DFT (r2SCAN) gives tetragonal FeGa3 (212) in P4_2/mnm, #136 (no spin) (remark: may be polar) a specific surface energy of 1.52 J/m2.
strained cells' levels (r2SCAN, without spin-orbit coupling) gives rhombohedral YInN2 in R-3m, #166 (temperature: 600, bands: hse06, carriers: holes, doping: 19) a hole deformation potential of 2.4 eV.
DFT (r2SCAN) predicts that trigonal Po2Te in P-3m1, #164 has a root-mean-square band velocity at EF of 11.67 10⁵ m/s, an a-axis plasma frequency of 6.59 eV, a plasma energy along the b direction of 6.59 eV and a ħω_p,c of 7.02 eV.
DFT (r2SCAN) predicts that IrSbTe in P213 has a calculated electronic band gap of 0.92 eV.
r2SCAN+rVV10 gives AgScSe2 in R-3m a B0 of 73 GPa.
r2SCAN+rVV10 predicts that monoclinic Ag4Sn in P2_1/m, #11 has a transport spin polarization (negative if minority spins dominate) of 0.00 %, a root-mean-square band velocity at EF of 10.28 10⁵ m/s, a minimum plasma frequency over all directions of 5.49 eV, a resistivity–MFP product of 13.3 10⁻¹⁶ Ω m², a ρ0λ along the optimal transport axis of 10.9 10⁻¹⁶ Ω m² and a worst-axis ρλ product of 16.9 10⁻¹⁶ Ω m².
Boltzmann equation in the hybrid HSE06 predicts that orthorhombic Cu2ZnPtO4 in Cmmm, #65 (temperature: 300) (remark: without scattering by spins) has a direction-averaged lattice thermal conductivity κ_lat at room temperature from the HSE06 phonon BTE of 17.23 W/(m K), a lowest directional lattice thermal conductivity at room temperature from the Boltzmann transport equation with HSE06 of 11.93 W/(m K) and a max/min LTC anisotropy at room temperature (DFT-HSE06 + BTE) of 1.88.
DFT (r2SCAN) predicts that tetragonal Ca2FeMo3O12 in I4_1/a, #88 has a volume of 12.2 Å^3/atom.